formula, symmetry, system, functional, calculated band gap [eV]
ordered Si0.5Ge2.5N4, No. 6, "(001) biaxial strain, ε = +2.4%", HSE06@PBE, 3.4
cubic perovskite CsCaBr3, Pm-3m, at 6 GPa, DFT (PBE), 4.6